First-principles data

* bare (110)-oriented molybdenum surface, surface Mo atom (bonded to 10 Mo, and to N of the adsorbate; 0.2 Å above the adsorbate-free surface's top heavy atom; one of 2 alike) beside intact adsorbed Ti(NMe2)4, coverage 0.89 per nm²: RPBE ΔSCF on r2SCAN+rVV10 geometries (remark: its lab check passed, but had no case like this) core-level Mo 3d5/2 binding energy (from the Fermi level, calibrated to one measured line) 227.83 eV, core-level Mo 3d5/2 binding-energy shift (relative to the substrate's own line) -0.07 eV